First-principles data

Q: What does DFT (r2SCAN) give for monoclinic La2ScAlS6 (P2_1/c, #14) (at 600 K)?
A: The cubic-to-harmonic force ratio in percent at classical thermal displacements is 25, the four-phonon percentage of the total scattering rate of heat-carrying phonons is 12 and the percent of lattice heat conduction due to interband phonon tunneling is 33.

Task: estimate the DFT (r2SCAN) result for AgZnAlF$_6$ (P-31c, No. 163).
Answer: maximum phonon frequency 657 cm-1, highest long-wavelength LO phonon frequency ω$_{LO}$ 657 cm-1, mean phonon frequency 290 cm-1, first-moment Debye temperature 557 K, largest gap in the vibrational density of states (VDOS) 59 cm-1 and zero-point vibrational energy 54.0 meV atom⁻¹

Q: What does r2SCAN + spin-orbit coupling give for holes in the valence band of Ag$_6$GeO$_4$(SO$_4$) (I4$_1$/amd, No. 141) (remark: The undoped crystal's own electrons and holes change the coefficient by 10 μV/K or more up to 10²⁰ per cm³ at 300 K, up to 10²⁰ at 600 K and up to 10²¹ at 900 K, and the second set's often at heavier doping and lower temperature too. Those values, of which some even have their sign reversed, hang on the gap, and on giving electrons and holes the same relaxation time. r2SCAN usually makes a gap too narrow. HSE06 gives these bands a gap of 0.78 eV)?
A: The largest ratio of power factor to scattering time at 600 K with a thermopower of at least 100 μV/K in magnitude is 6.3 ×10¹⁰ W/(m K² s).

Task: estimate the DFT (r2SCAN) result for Cd$_2$SnGeP$_4$ (I-4, No. 82).
Answer: root mean square atomic displacement (Cd, ∥ c, 298 K) 0.118 Å, r.m.s. amplitude of thermal vibration of Cd transverse to the c-axis at T = 298 K 0.114 Å, root mean square atomic displacement (Sn, ∥ c, 298 K) 0.090 Å, r.m.s. amplitude of thermal vibration of Sn transverse to the c-axis at T = 298 K 0.093 Å, root mean square atomic displacement (Ge, ∥ c, 298 K) 0.086 Å and r.m.s. amplitude of thermal vibration of Ge transverse to the c-axis at T = 298 K 0.089 Å